First-principles data

1. Bi2InAlRb2H2 (Pm): DFT-r2SCAN mixing enthalpy with respect to P3m1 RbInBiH and P3m1 RbAlBiH 1.906 meV/atom